Computed values

Calculations on ErFe2Ge2 (I4/mmm) with DFT (r2SCAN) yield a C11 of 172 GPa, a C12 of 100 GPa, a C13 of 75.8 GPa, a C33 of 200 GPa, a C44 of 56.8 GPa and a C66 of 85.3 GPa.
Calculations on Bi3CaO6 (No. 148) with DFT (r2SCAN) yield an incompressibility of 85 GPa.